Q: What does HSE06 (relaxed in HSE06) give for an interstitially incorporated N2 molecule in underdense amorphous InGaZnO4 (density 5.53 g cm⁻³) (mean over sites next to voids) (remark: a learned potential made the glass; not checked against measurements; a lower hop is often missed; one hop doesn't show how mobile it is)?
A: The lowest single-hop barrier (charge 0, N2 moves to another place) is 1.86 eV.

Q: What does HISS give for O_i defect in amorphous Ga-Zn oxide, cation ratio Ga:Zn = 1:1 (mean value over the sites) (remark: a learned potential made the glass; not checked against measurements; it may sooner change its charge at most sites; a lower hop is often missed)?
A: The lowest single-hop barrier (charge 0, the O-O bond passes to another pair of O) is 1.75 eV.

Q: What does HSE06 (relaxed in HSE06) give for Cl on O's site in amorphous In-Ga-Zn oxide (In:Ga:Zn = 4:2:3) (mean over sites) (remark: a learned potential made the glass; not checked against measurements; a lower hop is often missed; one hop doesn't show how mobile it is)?
A: The lowest single-hop barrier (charge +1, Cl moves to another place) is 1.55 eV.

Q: What does HISS give for H in an interstitial position in amorphous In-Ga-Sn-Zn oxide (In:Ga:Sn:Zn = 2:1:1:2) (mean value over the sites) (remark: a learned potential made the glass; not checked against measurements)?
A: The lowest single-hop barrier (charge +1, the proton moves to another O) is 0.83 eV.